| Crystal | Symmetry | Case | Theory | Remark | Result |
|---|---|---|---|---|---|
| orthorhombic GaMgP2C2 | Pmm2, No. 25 | - | PET-OMAD-S (machine-learned potential) | without LO-TO splitting | maximum zone-center phonon frequency (no LO-TO splitting) 1181 cm-1 |
| rhombohedral InB3N2As2 | R3m, No. 160 | - | GFN1-xTB (tight binding) | - | mean atomic volume 12.1 Å³ per atom |
| trigonal ReSnSe4 | P-3m1, No. 164 | - | LDA | - | density of states within about 0.2 eV of the Fermi energy 0.547 states/eV per atom; spin polarization near the Fermi level 33.97 %; highest spin moment of any atom 0.670 μB |
| hexagonal TaCrS4 | P-6m2, No. 187 | (0001) plane strained biaxially by +4.5%, remaining dimensions unchanged | rev-vdW-DF2 | - | density of states within about 0.2 eV of the Fermi energy 0.623 states/eV per atom; E(ε) − E(0) 50.94 meV per atom; mean in-plane stress (negative in compression) 9.393 GPa |
| orthorhombic SnTeO4 | Cmmm, No. 65 | pressure: 15 GPa | PBEsol | - | calculated bandgap 0.43 eV |
| trigonal AlGaB2N4 | P3m1, No. 156 | -4.5% equibiaxial strain in (0001) | PBEsol | - | mean atomic volume 7.7 Å³ per atom |
| monoclinic BiAu2SbS4 | Cc, No. 9 | - | HSE06 | - | calculated lowest direct bandgap 2.340 eV |
| trigonal ZnHgSe2 | P3m1, No. 156 | - | LDA | - | formation energy from the elements -0.39 eV atom⁻¹ |
| tetragonal Ag2KPS4 | I-42m, No. 121 | - | PBEsol | - | lowest zone-centre optic mode frequency (negative when imaginary) 28.43 cm-1; mean clamped-ion dielectric constant 6.273; polarization-averaged long-wavelength refractive index 2.505 |
| orthorhombic GeSi3O8 | Pmmm, No. 47 | +2.4% equibiaxial strain in (001) | GLLB-SC | - | electron band mass 0.42 m_0 |
| orthorhombic CdPbO2 | Pmma, No. 51 | - | vdW-DF-cx | doubtful: it relaxed to a cell whose proportions differ from the given one's by over 8% | lowest zone-centre optic mode frequency (negative when imaginary) 63.01 cm-1 |
| Ti3Mo3Co7 | R3m | - | MACE-MPA-0 (machine-learned potential) | - | mean atomic volume 12.8 Å³ per atom |